Computed values

LaSc4Te6 (Cmcm, orthorhombic); r²SCAN+rVV10; formation energy -1.49 eV/atom
HfAgAu2 (Fm-3m, cubic); r2SCAN meta-GGA; formation energy -0.37 eV/atom
Sr2TaMoO6 (P2_1/c, monoclinic); r²SCAN+U; formation energy -3.10 eV/atom
Rb2SnAs2S6 (P-3, trigonal); r²SCAN+rVV10; formation energy -0.75 eV/atom
CH5ClN6 (P2_1/c, monoclinic); r²SCAN+rVV10; formation energy -0.09 eV/atom
K8OBr3Cl3 (R-3m, rhombohedral); r²SCAN+rVV10; formation energy -1.93 eV/atom
C5H7N3O4 (P-1, triclinic); r²SCAN+rVV10; formation energy -0.33 eV/atom
BaCuBi (P-6m2); r²SCAN+rVV10; formation energy -0.66 eV/atom